α-quartz SiO2(0001) with 9.7 × 10¹⁴ F atoms/cm², etch step (*O)SiF3 + HCl(g) → *OH + SiClF3(g) (HCl breaking the last Si-O back bond; once the site has reacted with 1 HF), cell area 1.44 nm² by transition-state theory on HSE06-D3(BJ)//r2SCAN+rVV10 with a ωB97M-V cluster correction (remark: r2SCAN+rVV10 missed its lab check on barriers; a higher saddle may lie on the way) -> log10 of the reaction rate per free site in s⁻¹ from the gas phase at 1 Torr and 25 °C -24.9, log10 of the reaction rate per free site in s⁻¹ from the gas phase at 1 Torr and 250 °C -13.5, log10 of the reaction rate per free site in s⁻¹ from the gas phase at 1 Torr and 600 °C -7.3, log10(k/s⁻¹) for barrier crossing from the adsorbed state at 25 °C -18.9, log10(k/s⁻¹) for barrier crossing from the adsorbed state at 250 °C -6.4
clean Ge(001)-2×1, with its top layer of Si, reaction SiH3CH3(g) → SiH2CH3* + H* (dissociative adsorption) at the two atoms of one dimer (bare Si and bare Si), 2.56 nm² cell by transition-state theory on HSE06-D3(BJ)//r2SCAN+rVV10 (remark: r2SCAN+rVV10 missed its lab check on barriers) -> log10 of the reaction rate per free site in s⁻¹ from the gas at 1 Torr and 300 °C 4.8, log10 of the reaction rate per free site in s⁻¹ from the gas at 1 Torr and 400 °C 4.4, log10 of the reaction rate per free site in s⁻¹ from the gas at 1 Torr and 500 °C 4.0, log10(k/s⁻¹) from the adsorbed state at 300 °C 9.8, log10(k/s⁻¹) from the adsorbed state at 400 °C 10.1, log10(k/s⁻¹) from the adsorbed state at 500 °C 10.4
Si(100)-(2×1), with one H on each dimer atom, reaction Si-H* + Si(nPr)Cl3 → Si-Si(nPr)Cl2* + HCl (ligand exchange on a hydrogen-ended surface), 1.18 nm² cell by transition-state theory on r2SCAN+rVV10 (remark: not checked against measurements; another reaction may be faster) -> log10 of the reaction rate per free site in s⁻¹ from the gas at 1 Torr and 100 °C -20.3, log10 of the reaction rate per free site in s⁻¹ from the gas at 1 Torr and 200 °C -16.0, log10 of the reaction rate per free site in s⁻¹ from the gas at 1 Torr and 300 °C -13.1, log10 of the reaction rate per free site in s⁻¹ from the gas at 1 Torr and 400 °C -11.1, log10(k/s⁻¹) from the adsorbed state at 100 °C -11.8, log10(k/s⁻¹) from the adsorbed state at 200 °C -6.7
4H-SiC(0001) with a monolayer of H (one on each outermost Si atom), etch step (*C)2SiF2 + HF(g) → (*C)SiF3 + *CH (HF breaking the Si-C back bond; once the site has reacted with 1 HF), cell area 0.98 nm² by transition-state theory on rev-vdW-DF2//r2SCAN+rVV10 (remark: r2SCAN+rVV10 missed its lab check on barriers; on the hexagonally stacked one of this polytype's two terraces) -> log10 of the reaction rate per free site in s⁻¹ from the gas phase at 1 Torr and 25 °C -28.1, log10 of the reaction rate per free site in s⁻¹ from the gas phase at 1 Torr and 250 °C -15.0, log10 of the reaction rate per free site in s⁻¹ from the gas phase at 1 Torr and 600 °C -8.0, log10(k/s⁻¹) for barrier crossing from the adsorbed state at 25 °C -21.9, log10(k/s⁻¹) for barrier crossing from the adsorbed state at 250 °C -7.8
Ge(110), with one H on each top Ge atom, etch step (*Ge)(*GeH)2GeH + HBr(g) → (*Ge)(*GeH)GeHBr + *GeH2 (HBr breaking the Ge-Ge chain bond), 1.36 nm² cell by transition-state theory on HSE06-D3(BJ)//r2SCAN+rVV10 with a ωB97M-V cluster correction (remark: r2SCAN+rVV10 missed its lab check on barriers) -> log10 of the reaction rate per free site in s⁻¹ from the gas phase at 1 Torr and 25 °C -26.4, log10 of the reaction rate per free site in s⁻¹ from the gas phase at 1 Torr and 250 °C -13.6, log10 of the reaction rate per free site in s⁻¹ from the gas phase at 1 Torr and 600 °C -6.7, log10(k/s⁻¹) for barrier crossing from the adsorbed state at 25 °C -19.4, log10(k/s⁻¹) for barrier crossing from the adsorbed state at 250 °C -5.7
β-Si3N4(0001) with 6.0 F and 6.0 NH per nm², etch step (*N)2(*NH)SiF + H2O(g) → (*N)2SiF(OH)···*NH2 (H2O adding across the Si-N back bond (to *NH)), 1.50 nm² cell by transition-state theory on RPBE//r2SCAN+rVV10 (remark: r2SCAN+rVV10 missed its lab check on barriers) -> log10 of the reaction rate per free site in s⁻¹ from the gas phase at 1 Torr and 25 °C -29.9, log10 of the reaction rate per free site in s⁻¹ from the gas phase at 1 Torr and 250 °C -16.3, log10 of the reaction rate per free site in s⁻¹ from the gas phase at 1 Torr and 600 °C -9.0
α-AlF3(01-12) (CN = 5 site), ligand transfer F* + SiHCl(CH3)2 → Cl* + SiHF(CH3)2, which hands Cl to a top Al atom (originally bonded to 5 F), 1.92 nm² supercell by transition-state theory on RPBE//r2SCAN+rVV10 (remark: r2SCAN+rVV10 missed its lab check on barriers; the products lie above the transition state) -> log10 of the reaction rate per free site (s⁻¹) from the gas at 1 Torr and 150 °C -9.5, log10 of the reaction rate per free site (s⁻¹) from the gas at 1 Torr and 250 °C -7.7, log10 of the reaction rate per free site (s⁻¹) from the gas at 1 Torr and 350 °C -6.5
hydroxylated α-Al2O3(0001), with 15.3 bridging OH per nm², reaction O-SiMe3* + NH3 → O-H* + SiMe3(NH2) (inhibitor's displacement; following O-H* + SiMe3(NMe2) → O-SiMe3* + HNMe2; the grafted Si is bonded to one O of the surface), 1.37 nm² cell by transition-state theory on HSE06-D3(BJ)//r2SCAN+rVV10 (remark: not checked against measurements) -> log10 of the reaction rate per free site in s⁻¹ from the gas at 1 Torr and 100 °C -23.5, log10 of the reaction rate per free site in s⁻¹ from the gas at 1 Torr and 200 °C -18.2, log10 of the reaction rate per free site in s⁻¹ from the gas at 1 Torr and 300 °C -14.7, log10 of the reaction rate per free site in s⁻¹ from the gas at 1 Torr and 400 °C -12.2, log10(k/s⁻¹) from the adsorbed state at 100 °C -19.1, log10(k/s⁻¹) from the adsorbed state at 200 °C -12.7
clean InP(110), etch step NF3(g) → F (on 1 In) + NF2 (on 1 P) (NF3 breaking its N-F bond), 1.47 nm² supercell by transition-state theory on HSE06-D3(BJ)//r2SCAN+rVV10 (remark: not checked against measurements) -> log10 of the reaction rate per free site (s⁻¹) from the gas at 1 Torr and 25 °C -0.5, log10 of the reaction rate per free site (s⁻¹) from the gas at 1 Torr and 250 °C 0.8, log10 of the reaction rate per free site (s⁻¹) from the gas at 1 Torr and 600 °C 1.6, log10(k/s⁻¹) from the adsorbed state at 25 °C 7.1, log10(k/s⁻¹) from the adsorbed state at 250 °C 9.3